Within r2SCAN meta-GGA, an O atom (bonded to 1 In and 3 Zn; 2.60 Å from the defect) at an O vacancy holding one H (charge -1; as H on metal; the missing O was bonded to 2 In and 2 Zn; nearest metals Zn at 1.6 Å, Zn at 2.2 Å, In at 2.3 Å, In at 2.6 Å and Zn at 3.1 Å) in amorphous InGaZnO4 (remark: not checked against measurements; a learned potential made the glass; it may ionize in a larger cell; metals trap two of the electrons, and in HSE06 such forms are almost never as stable as charge +1; includes a lasting rearrangement of the glass; without the cell's charged background, about 0.2 eV higher per unit of positive charge; with the core hole its sign may differ) is found to have an initial-state chemical shift of the O 1s binding energy from its mean in the defect-free film of 0.09 eV and an initial-state oxygen 1s core-electron binding energy minus that of the same atom without the defect of 0.28 eV.